## polar orthorhombic ZrO₂ (space group 29) with cation-site Ca at 6.25% and compensating O vacancies on 3.12% of the O sublattice, (111)-oriented film, ε = 0% (biaxial), one Zr₃₀Ca₂O₆₂ special quasirandom structure, monodomain, x1 along the long cell axis, x3 along P referenced to fluorite
DFT-r2SCAN results
remark: not checked against measurements; the polar phase is strongly distorted
effective thin-film piezoelectric coefficient d33,f (substrate-clamped, along the surface normal): 1.70 pm/V

## calcium- and zirconium-codoped wurtzite GaN, with 16.7% and 16.7% of cation sites occupied, respectively, film orientation (0001), -2% biaxial strain, single quasi-random Ga₃₂Ca₈Zr₈N₄₈ supercell, mono-domain
r2SCAN+rVV10 results
remark: this method missed its lab check
effective thin-film piezoelectric coefficient d33,f (substrate-clamped, along the surface normal): 3.60 pm/V